Calculated properties

crystal, symmetry, case, method, remark, result
HfAgGe2, "P4/nmm, no. 129", "(101) slab, t_film = 7.1 Å", hybrid DFT (HSE06), doubtful, work function 4.76 eV
Mg6Zn2SeS5Te2, Fmm2, -, B1WC, doubtful: it includes the strain energy of another functional's geometry, energy of mixing from Mg3ZnSe3Te and Mg3ZnS3Te in the Pmm2 structure 4.849 meV/atom